DFT results

The complex formed by the oxygen self-interstitial and a substitutional tin impurity at the gallium site in ZnGaInO<sub>4</sub> [P2/m, monoclinic] (Ga and Zn ordered in rows, charge 0, spin 1/2, about C1 symmetry, nucleus: In with 6 O at 2.14 to 2.22 Å, 4.04 Å from the atom with the most spin) was studied in PBEsol on HSE06 geometries (remark: this charge is never the stable one), where its NQCC of ¹¹⁵In equals 155 MHz and its integrated spin magnetization in the atom's Voronoi volume equals 0.002 electrons. Within DD-PBE0 on HSE06 geometries, Mg on In's site next to a vacancy of In in bixbyite In2O3 [Ia-3] (charge 0, spin 1, on the In site with 6 O at a mean 2.18 Å and the In site with 6 O at a mean 2.19 Å, about C1 symmetry, nucleus: In with 5 O at 2.09 to 2.16 Å, 2.97 Å from the atom with the most spin) is found to have a NQCC of ¹¹⁵In of 324 MHz and an integrated spin magnetization in the atom's Voronoi volume of 0.001 electrons.